Calculated properties

LDA on r²SCAN+rVV10 geometries gives an unsupported 6-cation-layer ZrO2 (101) slab cleaved from the tetragonal P42/nmc phase (indexed on a 3.6 × 3.6 × 5.2 Å cell, with 2 H2O taken up on each face, doped with 2 N for O and 1 O vacancy per 45 Å² cell, dopants in the outermost cation layer) (remark: not checked against measurements) an energy of solution of nitrogen from NH3, releasing H2O of 1.244 eV per N.